Computed values

4H-SiC (P63mc), interstitial Ru, in the lowest form on its migration path
functional: r2SCAN meta-GGA
remark: a rival form or path lies close; not checked against measurements
relaxation volume at charge +2, Fermi level at the top of the valence band: 11.9 Å³
ΔV_rel (q = +2, E_F = E_C): 12.6 Å³

hafnium(IV) oxide (HfO2) (Pca2_1, #29), Ar interstitial (Ar_i), at the lowest point of the migration energy curve
functional: HSE06 hybrid DFT
remark: not checked against measurements
relaxation volume in charge state 0: 18.8 Å³

diamond cubic Si (Fd-3m), N on Si's site, in its lowest form at each charge
functional: HSE06 hybrid DFT
relaxation volume in charge state 0: -18.9 Å³
slope of the defect formation energy versus biaxial strain in the (001) plane (tensile positive) for charge state 0: 145 meV/%
dE_f/dε for uniaxial stress ∥ [110] (ε > 0 in tension, q = 0, min. over orientations): 8 meV/%
strain sensitivity of the defect formation energy under [110] uniaxial tensile stress, signed maximum over orientations (q = 0): 128 meV/%